First-principles data

Q: What does DFT-HSE06 give for C_{Al}-Zn_{Al} in alpha-alumina in R-3c (charge +1, spin 1/2, about C1 symmetry, nucleus: O with 3 Al at 1.77 to 1.87 Å, 2.58 Å from the atom with the most spin)?
A: The p-orbital spin population in the atom's PAW sphere is 0.035 electrons.

Q: What does DFT-HSE06 give for La_{Hf}-Zr_{Hf} in ferroelectric orthorhombic hafnium oxide (charge 0, spin 1/2, about C1 symmetry, nucleus: O with 3 Hf at 2.11 to 2.24 Å and 1 La at 2.43 Å, 4.66 Å from the atom with the most spin) (remark: a lower, rearranged state exists; the electron may be partly the host's own)?
A: The p-orbital spin population in the atom's PAW sphere is 0.015 electrons.

Q: What does DFT-HSE06 give for Cl_{O}-Li_{Ga} in monoclinic gallium oxide (charge 0, spin 1/2, on the Ga site with 4 O at a mean 1.84 Å and the O site with 3 Ga at a mean 1.91 Å, about C1 symmetry, nucleus: O with 3 Ga at 1.86 to 2.02 Å, 2.45 Å from the atom with the most spin)?
A: The p-orbital spin population in the atom's PAW sphere is 0.140 electrons.

Task: estimate the DFT-HSE06 result for Te on O's site in alpha-quartz SiO2 in P3221 (charge +1, spin 1/2, about C1 symmetry, nucleus: O with 2 Si at 1.62 to 1.63 Å, 3.13 Å from the atom with the most spin).
Answer: p-orbital spin population in the atom's PAW sphere 0.013 electrons